DFT results

crystal  space group  system  theory  remark  result
double perovskite Ba2CaReO6  I4/m  -  MGGAC  -  DOS within ~0.2 eV of EF 0.516 states/eV per atom
Sr2Pt2Pd2P3  I-4m2  (100)-oriented surface, thickness t = 6.3 Å  r²SCAN+D3(BJ)-ATM  -  DOS within ~0.2 eV of EF 0.493 states/eV per atom
YPtPdIn  F-43m  (110)-oriented surface, thickness t = 11.8 Å  HSE06 hybrid DFT  -  DOS within ~0.2 eV of EF 0.450 states/eV per atom
CrPd8  I4/mmm  (110)-oriented surface, thickness t = 11.6 Å  HSE06 hybrid DFT  not the ground state  DOS within ~0.2 eV of EF 0.577 states/eV per atom; spin polarization near EF 53.67 %; maximum atom-resolved spin moment 3.583 Bohr magnetons
SrAuZn2Sn  I4mm  -  r²SCAN+SOC  -  DOS within ~0.2 eV of EF 0.337 states/eV per atom
CaY2O2  I4/mmm  (100)-oriented surface, thickness t = 3.9 Å  HSE06 hybrid DFT  doubtful  DOS within ~0.2 eV of EF 0.651 states/eV per atom
TaRu3  -  slab cut parallel to the (0001) plane, ~9 Å thick  BLYP  -  DOS within ~0.2 eV of EF 0.897 states/eV per atom
PdTi2Ge2  P4/mbm  (100)-oriented surface, thickness t = 9.6 Å  r²SCAN-L  -  DOS within ~0.2 eV of EF 0.980 states/eV per atom